First-principles data

PET-OMat-S (machine-learned potential) predicts that lanthanum boride (LaB2) (P6/mmm) has a C44 of 165.6 GPa, a Poisson's ratio (Voigt–Reuss–Hill average) of 0.138, an aggregate compressional wave velocity V_P of 7.062 km/s, a transverse wave speed c_T in a polycrystalline solid of 4.576 km/s and a θ_D from elastic constants of 624.4 K.
PET-OMat-S (machine-learned potential) gives Pt3NiAl5 intermetallic (P3m1) a C44 of 17.69 GPa, a Poisson's ratio (Voigt–Reuss–Hill average) of 0.426, an aggregate compressional wave velocity V_P of 4.299 km/s, a transverse wave speed c_T in a polycrystalline solid of 1.544 km/s and a θ_D from elastic constants of 202.8 K.